| Formula | Symmetry | Case | Method | Mean distance to the nearest neighbour [Å] | Distance between the film's outermost nuclei [Å] | Shortest distance between two atoms [Å] |
|---|---|---|---|---|---|---|
| V2CS | R-3m, #166 | (11-20)-oriented surface, 6.1 Å thin film | PBEsol | 2.091 | 5.018 | 1.966 |